| Crystal | Symmetry | System | Functional | Remark | Semilocal EA [eV] | Ionization potential (semilocal DFT) [eV] | expt. |
|---|---|---|---|---|---|---|---|
| BaSiTeO6(2-1-12) slab | P312 | - | r2SCAN+rVV10 | about 0.5 eV more on a face of like energy | 2.88 | 7.13 | - |
| In2AlP3 | I-4m2 | (116) surface | r²SCAN | - | 3.71 | 5.50 | - |
| ZnBeGe2N4 | I-4 | (110) surface | r²SCAN | from the mean of two faces 0.6 eV apart | 3.37 | 6.32 | - |
| carbon(101) slab | Immm | - | r2SCAN+rVV10 | - | 4.47 | 5.40 | C (diamond, Fd-3m): electron affinity -1.3 eV (single crystal, hydrogen-terminated surface, not bare); C60 (fullerite, Fm-3m): ionisation energy 6.2 eV (UPS) |
| perovskite samarium scandium oxide(100) slab | - | - | r2SCAN+rVV10 | 4f levels left out | 1.48 | 6.48 | - |
| rhombohedral tetraaluminium tricarbide(0001) slab | - | - | r²SCAN | - | 2.43 | 4.13 | - |
| ZnAlAsS(11-20) slab | R3m | - | r2SCAN+rVV10 | - | 3.76 | 5.60 | - |
| CaMg2Bi2(10-11) slab | P-3m1 | - | r2SCAN+rVV10 | - | 2.69 | 3.74 | - |